DFT results

Crystal	Space group	Method	Magnetic moment [μB/atom]
Ba3Rh4Ge4	I-43m	GGA-PBE	0.0
RbLiAl2Se4	Ima2	HSEsol	0.0
Fe3C-type Pt<sub>3</sub>Si	-	GGA-PBE	0.0
MnF<sub>3</sub>	P3<sub>1</sub>21	r²SCAN+U	1.0
Co2RhSn2	Pmc21	r²SCAN	0.0
SnSrN<sub>2</sub>	I-4m2	r²SCAN	0.0
Ba<sub>3</sub>B<sub>2</sub>O<sub>6</sub>	C2/c	r²SCAN	0.0
VKBr<sub>3</sub>	P6<sub>3</sub>/mmc	r²SCAN+U+rVV10	0.0